In2 Rh2 Sn1 (P-3m1, trigonal) (+3% biaxial strain in the (0001) plane) was studied in r²SCAN, where its volume equals 19.9 Å³ per atom.

Within MS0, Pt2SiGe3 (P3m1) is found to have a volume of 21.0 Å³ per atom.

Within PBEsol, SrHfO3 (R-3) (+1% biaxial strain in the (0001) plane) is found to have a volume of 14.7 Å³ per atom.

TiNbMoCu (F-43m) (+1% biaxial strain in the (001) plane) was studied in HSEsol, where its volume equals 15.2 Å³ per atom.